Simulation summary

rutile-type RuO2, substitutional germanium on the ruthenium site, site fraction 1/8 by DFT-r2SCAN -> density of states within about 0.4 eV of the Fermi level 0.580 states/eV per atom
VNb4TaN6 in R3, #146, neutral vanadium antisite on the tantalum site, 48-atom host supercell by BEEF-vdW -> density of states within about 0.4 eV of the Fermi level 0.257 states/eV per atom
Au2Co3Ru4 in Fmm2, #42 by DFT-r2SCAN (remark: not the ground state) -> density of states within about 0.4 eV of the Fermi level 0.943 states/eV per atom, spin polarisation near the Fermi level -7.88 %, largest spin moment on one atom 2.057 μB
Zr3HfCN3 in P4mm, #99, substitutional lead on the zirconium site (next to 6 N), site fraction 1/12 by DFT-r2SCAN -> density of states within about 0.4 eV of the Fermi level 0.266 states/eV per atom
Y5C in R-3m, #166, substitutional nitrogen on the carbon site, site fraction 1/4 by DFT-HSE06 -> density of states within about 0.4 eV of the Fermi level 0.939 states/eV per atom
InBPAs in Pmm2, #25, neutral indium antisite on the phosphorus site, 32-atom host supercell by DFT-r2SCAN -> density of states within about 0.4 eV of the Fermi level 0.123 states/eV per atom
L12 CuAu3, substitutional arsenic on the gold site, site fraction 1/24 by HSEsol (remark: doubtful) -> density of states within about 0.4 eV of the Fermi level 0.263 states/eV per atom
Hf3Si2 in P4/mbm, #127 by HSE03 -> density of states within about 0.4 eV of the Fermi level 0.557 states/eV per atom
MoWNbSe6 in Cm, #8, substitutional nitrogen on the selenium site (site 3 of 6), site fraction 1/18 by GFN1-xTB (tight binding) (remark: doubtful: it relaxed to a cell whose proportions differ from the given one's by over 8%) -> density of states within about 0.4 eV of the Fermi level 0.661 states/eV per atom
ZnNiCoGe in F-43m, #216, neutral germanium antisite on the nickel site, 32-atom host supercell by DFT-r2SCAN -> density of states within about 0.4 eV of the Fermi level 0.382 states/eV per atom, spin polarisation near the Fermi level -26.99 %, net spin moment of the cell 11.73 μB, largest spin moment on one atom 1.326 μB
Mn8Si in I4/mmm, neutral Mn vacancy (next to 11 Mn and 1 Si), 27-atom cell by DFT-PBEsol (remark: doubtful) -> density of states within about 0.4 eV of the Fermi level 1.236 states/eV per atom, spin polarisation near the Fermi level -0.17 %, net spin moment of the cell 0.866 μB, largest spin moment on one atom 1.056 μB
AlFeSi in I4mm, #107, neutral vacant silicon site, 27-atom host supercell by DFT (LDA) -> density of states within about 0.4 eV of the Fermi level 0.344 states/eV per atom, spin polarisation near the Fermi level 30.48 %, net spin moment of the cell 4.997 μB, largest spin moment on one atom 0.718 μB
Sn2Sc3Zr3 in Fmmm, #69 by rMS-RPBEl -> density of states within about 0.4 eV of the Fermi level 1.227 states/eV per atom, energy of mixing from Sc3Sn and Zr3Sn in the Pm-3m structure 10.56 meV/atom
Y10In3Te3 in P-62m by SG4 -> density of states within about 0.4 eV of the Fermi level 0.824 states/eV per atom
Ga2Au8Sb in P-1, #2 by HISS -> density of states within about 0.4 eV of the Fermi level 0.234 states/eV per atom
W2B in I4/mcm, Y substituting for W, 1 in 16 by AM05 -> density of states within about 0.4 eV of the Fermi level 0.506 states/eV per atom
YMg2Sr in P4/mmm, #123 by DFT-HSE06 -> density of states within about 0.4 eV of the Fermi level 0.750 states/eV per atom
tetragonal V2ZnO4, substitutional arsenic on the zinc site, site fraction 1/4 by DFT-HSE06 (remark: not the ground state) -> density of states within about 0.4 eV of the Fermi level 0.000 states/eV per atom, net spin moment of the cell 17 μB, largest spin moment on one atom 1.939 μB
ScGe2 in C2/c, #15 by HISS -> density of states within about 0.4 eV of the Fermi level 0.299 states/eV per atom
Zr5Te6 in P-3m1, #164, substitutional ruthenium on the zirconium site (site 1 of 4), site fraction 1/15 by vdW-DF3-opt2 -> density of states within about 0.4 eV of the Fermi level 0.705 states/eV per atom
CuY8Se7 in I4/mmm, #139 by TM -> density of states within about 0.4 eV of the Fermi level 0.470 states/eV per atom
YRh3Cu2 in P6/mmm, neutral O interstitial, 36-atom cell by HSEsol -> density of states within about 0.4 eV of the Fermi level 0.652 states/eV per atom
θ-Al2Cu in I4/mcm by MS-B86bl -> density of states within about 0.4 eV of the Fermi level 0.334 states/eV per atom
GdAgCu4 in F-43m, Au substituting for Cu, 1 in 16 by DFT-HSE06 -> density of states within about 0.4 eV of the Fermi level 0.382 states/eV per atom, spin polarisation near the Fermi level -12.15 %, net spin moment of the cell 29.83 μB, largest spin moment on one atom 7.163 μB